crystal, system, functional, remark, ΔE_r for forming the adsorbed products from the non-interacting reactants [eV]
amorphous HfO2 with 6.7 OH/nm², "reaction HfCl4 → HfCl3* + Cl* at a full inhibitor layer of butyl(dimethylamino)dimethylsilane (bound by SiMe2(nBu)(NMe2) + H* → SiC6H15* + C2H7N; 2.5 per nm²), supercell area of 1.19 nm²", ωB97M-V//r2SCAN+rVV10, not checked against measurements; in the adsorbed product the ligand only bridges to the surface; one patch of a glass that a learned potential made; other bonds change too, -1.87